H_i near the SiO₂/4H-SiC(11̄00) interface, depth of 1.8 Å in amorphous SiO₂ from interface 1, 1 O neighbor(s) in charge state +1, 1 O neighbor(s) in charge state -1
functional: r²SCAN
remark: one site in one model; the H stays a proton, with its electrons on the stack's own atoms; the same calculation in HSE06 missed its lab check
ε(+1/0) − E_VBM, 4H-SiC: 0.95 eV
ε(0/-1) − E_VBM, 4H-SiC: 1.24 eV